Calculated properties

Q: What does PBEsol give for NiAgMn3 in Cm (remark: doubtful)?
A: The average DOS within approximately ±0.2 eV of the Fermi level is 0.767 states/eV per atom and the spin polarization P close to the Fermi level is -12.40 %.

Task: estimate the LDA (VWN) result for VMo2C2 in R-3m.
Answer: average DOS within approximately ±0.2 eV of the Fermi level 0.554 states/eV per atom